Crystal; Symmetry; System; Functional; Result
Ag3Na3Sb2; R-3m; -1% uniaxial strain along [0001]; MACE-MPA-0 (machine-learned potential); lowest optical phonon at the zone centre (negative if imaginary) 43.39 cm⁻¹
BaCuAgO2; C2/c; -; optB86b-vdW; hole mass (harmonic mean over directions) 0.880 m_e